Calculated properties

The reaction RuO2(OH)(μ-O)* + H2 → (RuO2(OH)(μ-O)·H2)* (with its H-H bond parted) on methylated amorphous SiO2 (a model of SiOCH), with 2.8 Si-CH3 and 1.4 OH per nm², carrying the product of C-H* + RuO4 → C-(RuO4·H)* (1.45 nm² cell, gas at 10 Pa) was studied in transition-state theory on r2SCAN+rVV10 (remark: not checked against measurements; a higher saddle may lie on the way; a spin crossing wasn't calculated; one patch of a glass that a learned potential made; the path was followed in a higher electronic state; the slab may have a lower form; with estimated vibrations), where its log10 of the frequency factor for reaction of the adsorbed molecule in s⁻¹ at 250 °C equals 10.7 and its base-10 logarithm of the unimolecular rate constant from the adsorbed state in s⁻¹ at 250 °C equals -1.5.
The reaction HfCp(NMe2)3 → Hf(C5H5)(NMe2)2* + NMe2* (HfCp(NMe2)3 = (cyclopentadienyl)tris(dimethylamido)hafnium) at a full inhibitor layer of acetylacetone (enol) (bound by Hacac → C5H7O2* + ½ H2; 2.5 per nm²), less one molecule per cell, on bare Ru(0001) (1.57 nm² cell, gas at 10 Pa) was studied in transition-state theory on r2SCAN+rVV10 (remark: not checked against measurements; from a constrained structure, not a true saddle; with estimated vibrations), where its log10 of the frequency factor for reaction of the adsorbed molecule in s⁻¹ at 250 °C equals 8.4 and its base-10 logarithm of the unimolecular rate constant from the adsorbed state in s⁻¹ at 250 °C equals -6.5.